## hydroxylated β-Ga2O3(010), with 5.8 terminal OH and 5.8 bridging OH per nm², Ga atom (in C2H6GaO; bonded to O and C, and to 2 O of the surface) of the adsorbed product of the step O-GaEt2* + H2O → O-GaEt(OH)* + C2H6 (earlier: GaEt3 binds at O-H and loses Et as C2H6), coverage 0.73 per nm²
r2SCAN ΔSCF on r2SCAN+rVV10 geometries results
remark: its lab check passed, but had no case like this; its calibration, in a metal, may not carry over; the product may have lower forms
core-level Ga 2p3/2 binding energy (from the vacuum level of the adsorbate-free surface, calibrated to one measured line): 1122.85 eV